| Formula | Symmetry | Theory | Theoretical E$_{gap}$ [eV] |
|---|---|---|---|
| CmCl$_{3}$ | P6$_{3}$/m, #176 | HISS | 6.1 |